DFT results

- TeH + Br channel of gas-phase TeHBr dissociation: r2SCAN-D4//ωB97X-D3(BJ) (remark: not checked against measurements) D_0 2.07 eV
- reaction Ru(CH2CHCHCH2)(PhEt)* → Ru(CH2CHCHCH)(PhEt)* + H* on Ru(0001) precovered with 0.6 PhEt per nm², 1.59 nm² cell, PhEt: ethylbenzene: rev-vdW-DF2 (remark: this method missed its lab check on clean surfaces' barriers; it binds differently on the clean surface) TS energy shift, covered minus clean surface, gas-referenced 0.46 eV
- gaseous ZnMe(NiPr2), name: (diisopropylamido)(methyl)zinc: binary-encounter-Bethe (BEB) theory on Hartree-Fock orbitals with an ωB97M-V threshold (remark: not checked against measurements) 50 eV total electron ionisation (EI) cross-section 22.2 Å², 70 eV total electron ionisation (EI) cross-section 23.7 Å², 100 eV total electron ionisation (EI) cross-section 23.3 Å², 200 eV total electron ionisation (EI) cross-section 18.9 Å², 500 eV total electron ionisation (EI) cross-section 11.4 Å², 1000 eV total electron ionisation (EI) cross-section 7.05 Å²
- reaction Rh(hfac)* + O* → Rh(CF3C(O)CC(CF3)O)* + OH* on Rh(211), hfac: hexafluoroacetylacetonate: optB88-vdW//rev-vdW-DF2 (remark: this method puts whole depositions too far uphill) reaction energy with each species adsorbed separately -0.04 eV
- alpha-quartz SiO2 (P3221), interstitial K, charge +1, atom: O with 2 Si at 1.64 Å and 1 K at 2.58 Å, 2.6 Å from the defect: HSE06 ΔSCF on r2SCAN geometries (remark: such values missed their lab check) binding-energy shift of the O 1s photoemission peak from its position in the defect-free material 1.12 eV
- clean monoclinic HfO$_2$(-111) surface, C atom (in C4H12NSi; bonded to 3 H and N; one of 2 alike) of reacted SiMe2(NMe2)2 (split into C4H12NSi (on Hf and O) and C2H6N (on Hf)), adsorbed at a surface density of 0.76 × 10¹⁴ per cm²: HSE06 ΔSCF on r2SCAN+rVV10 geometries (remark: its lab check passed, but had no case like this; other products may be lower) BE(C 1s) relative to E$_{vac}$ of the surface prior to adsorption (single-line experimental calibration) 291.33 eV
- gaseous C6H5Cl⁺, doublet, cation of: chlorobenzene: ωB97X-D3(BJ) ZPVE 2.481 eV
- HfSiO4 (I41/amd), Si on Hf's site, charge 0, Cs symmetry, local vibrational mode: the 2nd highest of 4, mostly of atoms other than the defect's Si, in a phonon gap: DFT-r2SCAN (remark: its lab check passed, but had no case like this; the structure may be metastable in r2SCAN) harmonic vibrational frequency 816 cm-1
- NiAs-type niobium monosulfide (P6$_3$/mmc, hexagonal), cell and coordinates from the r²SCAN meta-GGA: HSE06 + Boltzmann transport with a constant mean free path (remark: the same calculation in r2SCAN missed its lab check; the lattice has imaginary phonons at 295 K in one or more functionals) ordinary R$_H$ at 295 K (H ∥ a, low-field limit, negative if electron-like) -2.17 ×10⁻¹⁰ m³/C, low-field ordinary Hall coefficient R$_H$ at 295 K for B ∥ c -0.211 ×10⁻¹⁰ m³/C, orientationally averaged weak-field ordinary Hall coefficient at 295 K -1.52 ×10⁻¹⁰ m³/C
- surface-fluorinated monoclinic ZrO$_2$(-111) (F coverage: 18.0 atoms/nm²), reaction Zr* + 4 F* + 2 HI(g) → Zr vacancy + ZrF2I2(g) + 2 HF(g) at a top Zr atom (originally bonded to already come out onto the surface, 6.4 Å from its site, and has 6 F), on a reconstructed surface, cell area 1.33 nm²: RPBE//r2SCAN+rVV10 (remark: r2SCAN+rVV10 missed its lab check on which materials etch; the surface has many rebuilt forms, and lower ones may exist; the surface is metastable, as it has a lower form) overall reaction energy, normalized per atom removed 1.62 eV
- amorphous InGaZnO4 (cooled at 3 K/ps), In atom (bonded to 4 O; to 5 O without the defect; 3.23 Å from the defect) at an O vacancy (charge +2; the missing O was bonded to 1 In, 1 Ga and 1 Zn; nearest metals Zn at 2.3 Å, Zn at 2.8 Å, Ga at 3.0 Å, Ga at 3.0 Å and In at 3.2 Å): HSE06 on r2SCAN geometries (remark: such values missed their lab check, which had only other elements; a learned potential made the glass) QCC C_Q for In-115 -348 MHz
- interstitial hydrogen near the SiO$_2$-on-Si$_{0.75}$Ge$_{0.25}$(110) interface, Si$_{0.75}$Ge$_{0.25}$ strained to Si, 0.6 Å into the Si0.75Ge0.25 from interface 2, bonded to 1 O at charge +1, bonded to 1 Si at charge -1: DFT-r2SCAN (remark: one site in one model; its depth differs with its charge; the same calculation in HSE06 missed its lab check) +1/-1 CTL relative to the Si$_{0.75}$Ge$_{0.25}$ VBM 0.27 eV
- Sc-substituted wurtzite GaN (50% cation-site substitution), (0001) film, biaxial strain ε = -3%, one quasi-random cation arrangement in a Ga$_{24}$Sc$_{24}$N$_{48}$ cell: r2SCAN+rVV10 (remark: not checked against measurements) low-frequency dielectric constant for E ⊥ c, clamped cell 10.69, static dielectric tensor component ε$_{33}$ at fixed strain 12.81
- P21/c Hf$_{0.5}$Zr$_{0.5}$O$_2$ with 12.5% of the cations replaced by La, charge-balanced by O vacancies at 3.12% site concentration, 0 GPa, Hf$_{14}$Zr$_{14}$La$_4$O$_{62}$ quasirandom supercell, single configuration: r2SCAN+rVV10 (remark: not checked against measurements) total energy relative to the ferroelectric orthorhombic phase (Pca21) -0.3 meV per formula unit
- the gas-phase dissociative ionization e⁻ + CrO2F2 → CrO2F⁺ + F + 2 e⁻: CCSD(T)//ωB97X-D3(BJ) (remark: not checked against measurements; some of this molecule's thresholds have a large triples correction) thermochemical threshold at 0 K 15.27 eV
- amorphous In-Ga-Zn-O (In:Ga:Zn = 1:3:2), O atom (bonded to 1 In, 1 Ga and 1 Zn; 2.98 Å from the defect) at interstitial H (charge -1; as a hydroxyl; nearest metals Ga at 2.4 Å, Zn at 2.7 Å, Ga at 2.9 Å, In at 3.1 Å and In at 3.2 Å): DFT-r2SCAN (remark: such values missed their lab check; a learned potential made the glass; metals trap two of the electrons, and in HSE06 such forms are almost never as stable as charge +1; includes a lasting rearrangement of the glass) electric quadrupole coupling constant C_Q of the O-17 nucleus 5.28 MHz, asymmetry parameter of the nuclear quadrupole interaction 0.46
- Ga$_2$O$_3$ in the amorphous state, O atom (bonded to 3 Ga; 3.29 Å from the defect) at interstitial H (charge -1; as H on metal; nearest metals Ga at 1.5 Å, Ga at 3.0 Å, Ga at 3.1 Å, Ga at 3.1 Å and Ga at 3.2 Å): DFT-r2SCAN (remark: not checked against measurements; a learned potential made the glass; usually not the lowest form at this charge; without the cell's charged background, about 0.2 eV higher per unit of positive charge; with the core hole its sign may differ) O 1s binding energy shift in the initial-state approximation, relative to the O mean in the pristine film 0.19 eV, initial-state O 1s core-level binding energy shift relative to the same atom in the defect-free structure -0.20 eV
- the third intermediate in the aqueous cleavage of the Si-O bond of SiF3-OAs(OH)2 (a cluster model of arsenic-doped oxide) by acid hydrolysis with H3O⁺, 3 further explicit waters, etchant at 1 mol/L, associative path; at this point: adduct: B3LYP-D4/C-PCM Si–O distance to the leaving group 1.818 Å
- monoclinic ZrO2 (P21/c), Cl on O's site next to F on O's site, in its lowest form at each charge: DD-r2SCAN (remark: the supercell may bias an open shell's anisotropy; not checked against measurements) min eig(P$_{ij}$), elastic dipole tensor, q = +1, E$_F$ − E$_{VBM}$ = 0 (positive for expansion) 1.6 eV, median eigenvalue of P$_{ij}$ for q = +1 and E$_F$ = E$_v$ (positive = lattice expansion) 6.6 eV, highest principal component of the elastic dipole tensor, P$_{max}$ (charge state +1, Fermi level at the valence band maximum, positive for expansion of the host) 17.8 eV
- a-Si$_3$N$_4$ with 4.3 NH$_2$/nm² and 4.3 NH/nm², tricarbonyl(2,3-dimethylbutadiene)ruthenium adsorbed on a full inhibitor layer of acetylacetone (enol) (bound by Hacac + NH2* → C5H7O2* + NH3; 3.4 per nm²), less one molecule per cell,, 1.16 nm² supercell: r2SCAN+rVV10 (remark: one patch of a glass that a learned potential made; the slab has a lower form) shortest intermolecular H···H contact (molecule to inhibitor) 2.12 Å, h(Ru) of the precursor above the uppermost heavy atom of the unperturbed layer 0.6 Å, net Bader charge of the adsorbed molecule -0.01 e
- gas-phase dissociative electron attachment e⁻ + InCl3(NHMe2) → InCl2(NHMe2)⁻ + Cl: r2SCAN-D4//ωB97X-D3(BJ) (remark: not checked against measurements) thermochemical threshold at 0 K 1.42 eV
- PtPb$_2$ (I4/mcm, tetragonal): DFT-r2SCAN unit-cell edge length a 7.011 Å, lattice constant c 5.817 Å
- near-interface Si dangling bond with three N back-bonds at Si$_3$N$_4$ on both polar faces of Al$_{0.25}$Ga$_{0.75}$N, 1.0 Å into the amorphous Si3N4 from interface 2, the N face, (000-1), of Al0.25Ga0.75N against Si3N4, total charge 0, reaction: Si-H → bare Si + H on a nearby anion: r2SCAN + transition-state theory with a kT/h prefactor (remark: one path at one site in one model; a route with other bond changes is lower; not checked against measurements) log10(k$_f$/s⁻¹) with zero-point energy correction at 125 °C -21.6, log10(k$_f$/s⁻¹) with zero-point energy correction at 400 °C -7.2, log10 k$_r$ (s⁻¹, ZPE-corrected, T = 125 °C) -0.4, log10 k$_r$ (s⁻¹, ZPE-corrected, T = 400 °C) 5.3
- gas-phase ion-pair formation e⁻ + ZnMe2(OMe2) → ZnMe(OMe2)⁺ + CH3⁻ + e⁻: PBE0-D3(BJ)//ωB97X-D3(BJ) (remark: not checked against measurements) thermochemical threshold at 0 K 8.38 eV
- BaAg$_5$ (P6/mmm, hexagonal), (11-20) single crystal, transport along [0001], fully diffuse surface scattering (p = 0): r2SCAN + a Boltzmann size-effect model (remark: not checked against measurements; its bulk resistivity comes from a calculation that missed its lab check) resistivity at 295 K for a film thickness of 5 nm 18.7 μΩ cm, resistivity at 295 K for a film thickness of 10 nm 15.4 μΩ cm, resistivity at 295 K for a film thickness of 20 nm 13.9 μΩ cm
- reaction Rh(acac)3(g) + AlCl3(g) + 12 H2(g) → RhAl(s) + 15/2 C2H4(g) + 3 HCl(g) + 6 H2O(g), acac: acetylacetonate: r2SCAN+rVV10//rev-vdW-DF2 (remark: this method missed its lab check, putting depositions too far uphill) reaction energy without zero-point or thermal corrections 1.79 eV, ΔG$_{rxn}$ (200 °C, each gas at 1 bar) -0.34 eV, ΔG$_{rxn}$ (300 °C, each gas at 1 bar) -1.03 eV, ΔG$_{rxn}$ (400 °C, each gas at 1 bar) -1.69 eV
- a-Al$_2$O$_3$ with an OH site density of 7.2 sites/nm², H2O adsorbed on a full inhibitor layer of butylphosphonic acid (bound by BuPO3H2 + OH* → PC4H10O3* + H2O; 5.4 per nm²), 1.11 nm² periodic slab, gas held at 10 Pa: transition-state theory on ωB97M-V//r2SCAN+rVV10 (remark: r2SCAN+rVV10 missed its lab check on layers' densities and losses; one patch of a glass that a learned potential made; the reference surface relaxed to a lower form; the slab has a lower form) log10 of the equilibrium site occupancy (fraction of sites) by the intact molecule at 250 °C, neglecting reactions -7.3
- Cl-covered Ge(001)-2×1, reaction C (second layer) + Ge (top layer) → C (top layer) + Ge (second layer) (direct exchange between the top two layers; the two bonded atoms swap places directly, with no adatom or vacancy to help), 2.56 nm² cell: HSE06-D3(BJ)//r2SCAN+rVV10 (remark: not checked against measurements) energy change of the reaction 0.59 eV
- Si(110), with one H on each top Si atom, reaction Si-H* + SnCl4 → Si-Cl* + SnHCl3, 1.25 nm² cell: HSE06-D3(BJ)//r2SCAN+rVV10 (remark: r2SCAN+rVV10 missed its lab check on barriers) activation barrier from the adsorbed state 1.40 eV, energy of the transition state with respect to the separated reactants 0.91 eV
- Lu$_3$Ge$_4$ (Cmcm, orthorhombic), crystal structure from r²SCAN, cell edges a, b, c in order of increasing length: r2SCAN + Boltzmann transport with a constant mean free path (remark: this method missed its lab check) ordinary R$_H$ at 295 K (H ∥ a, low-field limit, negative if electron-like) 1.66 ×10⁻¹⁰ m³/C, low-field ordinary Hall constant at 295 K for a field applied along the b direction (positive if hole-like) 10.3 ×10⁻¹⁰ m³/C, low-field ordinary Hall coefficient R$_H$ at 295 K for B ∥ c 5.95 ×10⁻¹⁰ m³/C, orientationally averaged weak-field ordinary Hall coefficient at 295 K 5.95 ×10⁻¹⁰ m³/C
- SiH$_3$OC(CH$_3$)(CHC(CH$_3$)(O))* → SiH$_2$OC(CH$_3$)(CHC(CH$_3$)(O))* + H* on Ir(211): harmonic transition-state theory on rev-vdW-DF2 (remark: this method missed its lab check on barriers; it probably has a faster way to split; the saddle is mainly another motion than the bond's breaking) log10 of the reaction probability per gas-surface collision at 300 °C 0.0
- C (Fd-3m), Cr on C's site, neutral, 2 unpaired electrons, 1e20 defects/cm³: r2SCAN + T-matrix and Boltzmann transport (remark: this method missed its lab check; leaves out scattering by the defect's spin or reorientation) 200 K lattice thermal conductivity 969 W/m-K, 400 K lattice thermal conductivity 493 W/m-K, 600 K lattice thermal conductivity 422 W/m-K